First-principles data

hexagonal NbV2B6 (P6/mmm, #191) by r2SCAN meta-GGA → mass per unit volume 5.81 g/cm^3, energy above the convex hull of competing phases 12 meV/atom, atomisation energy per atom 6.64 eV/atom, DOS(EF) 0.37 per eV per atom
La3In2Ga3O12 (Ia-3d) by Boltzmann equation in r2SCAN → r2SCAN BTE coherent share of κ_lat at 300 K 13.17 %, max/min LTC anisotropy at 300 K (DFT-r2SCAN + BTE) 1.00, κ_lat along the lowest-conductivity axis (T = 300 K, BTE, r²SCAN) 7.59 W m-1 K-1, ⟨Γ/ω⟩ (phonon BTE, r2SCAN, 300 K) 1.54 %, isotropic average of the lattice thermal conductivity at 300 K at the r2SCAN level 7.59 W m-1 K-1